[vdW-DF3-opt1] eta-AuSn4 (Ccce, orthorhombic), +3% shear deformation between [010] and [001]: density of states within about 0.2 eV of the Fermi energy = 0.451 states/eV per atom
[PBEsol] hexagonal LaPdIn (P-6m2, hexagonal): density of states within about 0.2 eV of the Fermi energy = 0.761 states/eV per atom, average electron speed at the Fermi level = 4.335 10⁵ m/s